Computed values

Sr2CaSe3 (space group Cmcm, #63), under +1.12% shear between [001] and [010] by HSE => computed minimum direct band gap 2.747 eV, harmonic average of the effective mass of holes over crystal directions 0.387 m_0, strain energy E_s 0.249 meV atom⁻¹, τ 0.246 GPa
C3H9ClSi (space group P21/m, #11), at p = 8 GPa by HSE06+D3 => computed minimum direct band gap 7.558 eV, harmonic average of the effective mass of holes over crystal directions 1.258 m_0
NaScAs2O7 (space group C2, #5) by BLYP => computed minimum direct band gap 2.903 eV
Mg2CdZnS4 (space group Cm, #8), at p = 6 GPa by HSE => computed minimum direct band gap 3.532 eV
FeGa3 (space group P42/mnm, #136) by r²SCAN => computed minimum direct band gap 0.891 eV
NaNCO (space group R3m, #160), at p = 4 GPa by GW (G0W0@PBE) => computed minimum direct band gap 7.970 eV
BaMg2GaO4F (space group I4/mcm, #140) by SCAN => computed minimum direct band gap 4.285 eV
ZnO (space group P3m1, #156), -2.4% [11-20] uniaxial strain by DD-RSH-CAM => computed minimum direct band gap 3.242 eV, 50th-percentile optical transition energy 11.42 eV; vs measured: unstrained ZnO (P63mc): band gap = 3.2 eV (bulk)